Task: estimate the rev-vdW-DF2 result for the reaction N2H4* → 2 NH2* on Ru(0001) precovered with 1.9 chd per nm² (1.59 nm² cell, chd: 1,3-cyclohexadiene) (remark: this method missed its lab check on clean surfaces' barriers; the clean surface's cell may differ in width).
Answer: ΔETS relative to the clean surface (gas-phase reference for both) 0.43 eV